[optB88-vdW] InS4Sc2 (I41/amd, tetragonal), Se-on-S substitution, 1/16 substitution (remark: doubtful: it includes the strain energy of another functional's geometry): substitution energy = 0.59 eV
[r²SCAN+D4] HgMg3S4 (Cmmm, orthorhombic), As-on-S substitution (next to 2 Hg and 4 Mg), 1/16 substitution (remark: doubtful: it includes the strain energy of another functional's geometry): substitution energy = 2.69 eV
[DFT (LDA)] Mg5Pd (P31m, trigonal), Pt-on-Pd substitution, 1/12 substitution (remark: doubtful: it includes the strain energy of another functional's geometry): substitution energy = -0.53 eV
[DFT (LDA)] GaMn2Zn5 (Pbam, orthorhombic), Hg-on-Ga substitution, 1/4 substitution (remark: doubtful: it includes the strain energy of another functional's geometry): substitution energy = 0.96 eV